Calculated properties

An O atom (neighbours Ga at 1.81 Å (which has 3 O), Zn at 1.95 Å (4 O), In at 2.05 Å (5 O); 3.09 Å from the defect) at an O vacancy (charge +1; the missing O was bonded to 1 In, 2 Ga and 1 Zn; nearest metals Ga at 1.8 Å, Zn at 2.1 Å, In at 2.3 Å, Ga at 2.3 Å and Ga at 3.4 Å) in amorphous InGaZnO4 was studied in r²SCAN (remark: a learned potential made the glass; it may ionize in a larger cell; this form is never the stable one in HSE06), where its net s spin on the atom (in its PAW sphere) equals 0.006 electrons and its net p spin on the atom (in its PAW sphere) equals 0.039 electrons.